formula, symmetry, system, theory, remark, result, experimental value
NaAgZnSnS4, I-4, -, MS-PBEl, -, formation energy per atom -0.55 eV/atom, -
Ti2RuRh, Fm-3m, -, HSE06, -, DOS within ~0.2 eV of EF 0.687 states/eV per atom; Fermi velocity averaged over the Fermi surface 3.976 10⁵ m/s, -
RuIr(10-10) surface, P-3m1, 7.0 Å slab, r2SCAN+rVV10, -, work function Φ 5.22 eV, -
Cu4Au4In, Cm, -, PBEsol, doubtful: the cell and its end members may not have kept one structure, enthalpy of mixing ΔH_mix from the C2/m end members Au8In and Cu8In -27.83 meV atom⁻¹, -
MnRh5Cu2, I4/mmm, "(100) surface, 3.8 Å film", r2SCAN, -, net magnetic moment μ 1.21 μB/atom, -
GdTe3, -, 2D form, HISS, -, work function Φ 5.08 eV, -
IrSn2(311) surface, Fm-3m, 7.7 Å slab, r2SCAN+SOC, -, surface energy γ 1.23 J/m², -
Nb2Pt, I4/mcm, "(101) surface, 12.0 Å film", PBEsol, -, computed bandgap 0.00 eV, "bulk Nb2Pt (P42/mnm): band gap 0 eV (a metal, no gap)"
CuFeSe2, P-42m, "neutral Cu vacancy (6-fold site), 32-atom cell, from the pure elements", r2SCAN, -, energy of formation 0.76 eV, -
Ta4AlSi, I422, -, PBEsol, -, formation energy per atom -0.38 eV/atom, -
LiV3O8, P2_1/m, "neutral missing O atom (site 7 of 8), cell size N_atoms = 48", r2SCAN, -, computed maximum gap around the Fermi energy 1.618 eV; computed gap between the highest occupied and lowest unoccupied levels 0.000 eV, -
Y2O2BrI, P4mm, "Se-for-Br substitution, 1-in-4 replacement", r2SCAN+rVV10, -, total spin moment per cell 1 Bohr magnetons, -
AgCuIn2Bi2(110) surface, F222, 4.8 Å slab, r2SCAN, doubtful, work function Φ 4.08 eV, -
BaMgAsH, P4/nmm, -, BEEF-vdW, -, B0 35 GPa, -
Ti3TaNb(110) surface, C2/m, 12.8 Å slab, r2SCAN, -, surface energy γ 2.21 J/m², -
Hf6TiN7, R-3, "neutral missing Hf atom, cell size N_atoms = 28", PBEsol, -, DOS within ~0.4 eV of EF 0.251 states/eV per atom, -
Hf5Co4Pd, P4/mmm, -, PBEsol, -, volume per atom 15.6 Å3/atom, -
Sr5CaZn6, C2/m, -, r2SCAN, -, unit-cell edge length a 5.441 Å; b 16.39 Å; c-axis lattice parameter 7.671 Å, -
LiTlPb2O6, R3, "In-for-Pb substitution (site 2 of 2), 1-in-8 replacement", M11, -, total spin moment per cell 1 Bohr magnetons, -
CsRbAu2S4, P4/m, -, LDA (VWN), -, computed bandgap 1.00 eV, -
Li4SrBi2(10-10) surface, R-3m, 6.9 Å slab, LDA, doubtful: it includes the strain energy of another functional's geometry, surface energy γ 0.81 J/m², -
CaRh2GeP, I4mm, "neutral Ca vacancy, 25-atom cell, from the pure elements", OFR2, doubtful: it includes the strain energy of another functional's geometry, energy of formation 2.78 eV, -
chalcopyrite AgGaS2, -, "B-for-Ga substitution, 1-in-8 replacement", r2SCAN0, -, computed maximum gap around the Fermi energy 3.478 eV; computed gap between the highest occupied and lowest unoccupied levels 3.478 eV, "undoped AgGaS2 (I-42d): band gap 2.7 eV (300 K, thermal gap)"
Ti5Ga11, P4mm, "Nb substituting for Ti (site 5 of 5), 10% Nb", PBEsol, -, DOS within ~0.4 eV of EF 0.395 states/eV per atom, -